First-principles data

Task: estimate the GGA-PBE result for TaVTe (P4/nmm).
Answer: mass density 9.45 g cm⁻³, cohesive energy of the solid 5.43 eV/atom and DOS at E_F 0.82 per eV per atom

Q: What does r²SCAN give for LuPdGa (P-62m)?
A: The atomic volume is 18.6 Å³ per atom.